Task: estimate the r²SCAN result for SrZnOsO5 (space group P-1, No. 2).
Answer: spin contribution to the total magnetic moment with SOC 0.36 μB per formula unit